DFT results

r²SCAN ΔSCF on r²SCAN+rVV10 geometries predicts that a Hf atom (in Cl3Hf; bonded to 3 Cl, and to 2 O of the surface) of the adsorbed product of the step O-H* + HfCl4 → O-HfCl3* + HCl on α-cristobalite SiO2(101) with 4.9 single silanols per nm² (coverage 0.61 per nm²) (remark: its lab check passed, but had no case like this; its calibration, in a metal, may not carry over; the product may have lower forms; less sure for a transition metal in a compound) has a Hf 4f7/2 core-electron binding energy (CEBE) from the adsorbate-free substrate's vacuum level on a scale anchored to one measured line of 23.26 eV. PBEsol ΔSCF on r²SCAN+rVV10 geometries gives a surface Hf atom (bonded to 6 O, and to O of the adsorbate; 1.8 Å below the adsorbate-free surface's top heavy atom) beside intact adsorbed MeOH on (-111)-oriented monoclinic HfO$_{2}$ after surface hydroxylation (2.3 × 10¹⁴ terminal and 2.3 × 10¹⁴ bridging OH groups/cm²) (adsorbate coverage of 0.76 per nm²) (remark: its lab check passed, but had no case like this; its calibration, in a metal, may not carry over; less sure for a transition metal in a compound) a Hf 4f7/2 core-electron binding energy (CEBE) from the adsorbate-free substrate's vacuum level on a scale anchored to one measured line of 21.14 eV. PBEsol ΔSCF on r²SCAN+rVV10 geometries predicts that a Hf atom (bonded to 4 F, and to 3 O of the surface) of intact adsorbed HfF4 on amorphous Al2O3 with 7.2 OH per nm² (coverage 0.90 per nm²) (remark: its lab check passed, but had no case like this; one small patch, and a learned potential made the glass; the surface is metastable, as it has a lower form; its calibration, in a metal, may not carry over; a bond of the surface opens; less sure for a transition metal in a compound) has a Hf 4f7/2 core-electron binding energy (CEBE) from the adsorbate-free substrate's vacuum level on a scale anchored to one measured line of 21.65 eV.